DFT results

CrN<sub>4</sub>V<sub>2</sub>W in No. 187, S on the N site (next to 3 V and 3 W), substituted fraction x = 1/16 by r2SCAN → D(E) averaged from about 0.4 eV below to about 0.4 eV above E<sub>F</sub> 0.531 states/eV per atom
Ga<sub>2</sub>IrSc in No. 11, Zr on the Sc site, substituted fraction x = 1/8 by r2SCAN → D(E) averaged from about 0.4 eV below to about 0.4 eV above E<sub>F</sub> 0.518 states/eV per atom
Fe6PdNi5 in Cmmm, neutral Fe vacancy (next to 4 Fe, 6 Ni and 2 Pd), 36-atom cell by r²SCAN+rVV10 → D(E) averaged from about 0.4 eV below to about 0.4 eV above E<sub>F</sub> 0.624 states/eV per atom, DOS spin polarization near E<sub>F</sub> -56.83 %, largest atomic spin magnetic moment 3.146 μ_B
Ag<sub>4</sub>Zn<sub>5</sub> in No. 139, Au on the Zn site (next to 4 Ag and 8 Zn), substituted fraction x = 1/15 by v2-sregTM (remark: doubtful) → D(E) averaged from about 0.4 eV below to about 0.4 eV above E<sub>F</sub> 0.260 states/eV per atom
Ag<sub>6</sub>AlMg<sub>5</sub> in No. 12, Sn on the Mg site (site 3 of 3), substituted fraction x = 1/10 by r2SCAN → D(E) averaged from about 0.4 eV below to about 0.4 eV above E<sub>F</sub> 0.243 states/eV per atom
Al<sub>2</sub>Ru<sub>5</sub>Ta<sub>2</sub>Ti in No. 123 by v2-sregTM → D(E) averaged from about 0.4 eV below to about 0.4 eV above E<sub>F</sub> 0.399 states/eV per atom
W3VS7Se in P3m1, Te substituting for Se, 1 in 4 by r2SCAN → D(E) averaged from about 0.4 eV below to about 0.4 eV above E<sub>F</sub> 0.128 states/eV per atom, DOS spin polarization near E<sub>F</sub> -41.97 %, net μ<sub>spin</sub> per cell 3.68 μ_B, largest atomic spin magnetic moment 0.923 μ_B
Al<sub>7</sub>CuY<sub>2</sub> in No. 99, neutral Al-on-Y antisite (next to 16 Al), 30 atoms/cell by LDA → D(E) averaged from about 0.4 eV below to about 0.4 eV above E<sub>F</sub> 0.362 states/eV per atom